Calculated properties

compound  symmetry  case  theory  remark  result  expt.
In5NP3As  Imm2, no. 44  (0 1 0) surface, 8.2 Å thick film  DFT (LDA)  doubtful: it includes the strain energy of another functional's geometry  E_surf 0.74 J m-2  -
CsRbPdBiAs  Amm2, no. 38  -  DFT-PBE  -  ΔH_mix relative to Cs2PdBiAs (Amm2) and Rb2PdBiAs (Amm2) -1.191 meV/atom  -
vacancy-ordered double perovskite rubidium hexabromostannate(IV)  -  (1 1 1) surface, 18.4 Å thick film  PW91  -  computed smallest valence-to-conduction band gap at the same k-point 1.375 eV  -
ilmenite cadmium metastannate  R-3, no. 148  -  DFT (LDA)  -  E_f -1.72 eV atom⁻¹  -
Sb4S3Se3  P2/m  -  PBE+D3(BJ)  -  average interlayer spacing 9.562 Å  -
Mg5ZnS6  C2/m, no. 12  neutral antisite magnesium on the sulfur sublattice (next to 6 Mg), cell size N_atoms = 24  DFT-PBEsol  doubtful  total magnetic moment per cell 0.163 μ_B; largest single-site spin moment (m_max) 0.012 μ_B  -
MgZn2Cd3O6  Cm  -  DFT-r2SCAN  -  electron band mass 0.16 m₀  -
InAlO3  P63/mmc  (10-10) surface, 8.5 Å film  DFT-PBEsol  -  mean NN distance 1.905 Å; z_max − z_min of the slab's atomic positions 7.662 Å; minimum interatomic distance 1.749 Å  -
indium(II) telluride  P6_3/mmc, no. 194  free-standing 2D crystal, thickness of 2 layers  PBE+D3(BJ)  -  cleavage energy 0.31 J m-2  -
Ga5P3As2  R3m, no. 160  (11-20) surface, 5.9 Å thick film  PBE0  -  ionization potential 6.00 eV  -
Ga3AlN4  P3m1, no. 156  cadmium substituting for aluminum, biaxial ε∥ = +3% on (0001), doping level 1/4  PBE0  doubtful: the moment doesn't fit the electron count, so bands are partly filled on this k-mesh  computed widest band gap in the vicinity of the Fermi level 2.525 eV; computed HOMO-LUMO gap 0.000 eV; total magnetic moment per cell 0.505 μ_B; largest single-site spin moment (m_max) 0.118 μ_B  Al0.25Ga0.75N (alloy, amorphous): optical gap 4.1 eV (film, from transmission cutoff near 300 nm, UV-visible transmission)
rock-salt potassium fluoride  -  (0 0 1) surface, 10.8 Å thick film  DFT-PBEsol  -  computed smallest valence-to-conduction band gap at the same k-point 5.268 eV  bulk KF (Fm-3m): band gap 11.0 eV
elemental silicon-I  -  (1 1 1) surface, 9.4 Å film with H-terminated surfaces  LAK  -  ionization potential 5.10 eV  -
hafnium zirconate  Pc, no. 7  yttrium substituting for zirconium, 1 of 4 replaced  DFT-PBEsol  -  ΔE_sub 2.40 eV  -
rutile-type calcium dibromide  -  -  DFT-r2SCAN  -  lattice parameter along the a axis 6.809 Å; unit cell dimension c 4.360 Å; theoretical density 3.284 g/cm^3; mean NN distance 2.897 Å; minimum interatomic distance 2.897 Å  CaBr2 (Pnnm): density 3.35 g/cm³ (298 K)
Be2Si2As3P  Pm, no. 6  neutral missing silicon atom (next to 3 As and 1 P), 32-atom supercell, referenced to the pure elements  MACE-MPA-0 (machine-learned potential)  -  E_form 2.11 eV  -
In5Ga3P4Sb4  Pm  -  DFT-PBEsol  -  ΔH_mix relative to In2PSb (R3m) and Ga2PSb (R3m) 8.279 meV/atom  -
WMo4  I4/m, no. 87  (1 1 0) surface, 14.8 Å thick film  DFT (LDA)  -  mean NN distance 2.635 Å; z_max − z_min of the slab's atomic positions 13.40 Å; minimum interatomic distance 2.544 Å  -
Cd3Hg2S4Se  R3m, no. 160  -  MACE-MPA-0+D3(BJ) (machine-learned potential)  -  elastic constant C44 10.07 GPa  -
CaNi2Ge2  I4/mmm, no. 139  -  DFT-PBEsol  -  lattice parameter along the a axis 4.037 Å; unit cell dimension c 9.907 Å; theoretical density 6.226 g/cm^3; mean NN distance 2.496 Å; minimum interatomic distance 2.335 Å  -
TiSnS2Se2  P2/m, no. 10  free-standing 2D crystal, layer count 1  PBE+D3(BJ)  -  cleavage energy 0.40 J m-2  -
In4Ga2Se3S3  -  free-standing 2D crystal  SCAN  -  CBM depth below vacuum 4.47 eV  -
Ga4AlAs5  Imm2  neutral Ga-on-As antisite (next to 4 Ga), 30-atom cell, from the pure elements  TPSS  doubtful: it includes the strain energy of another functional's geometry  E_form 2.05 eV  -
NaCdGa2  Fm-3m, no. 225  -  MACE-MPA-0 (machine-learned potential)  -  volume per atom 21.7 Å³/atom  -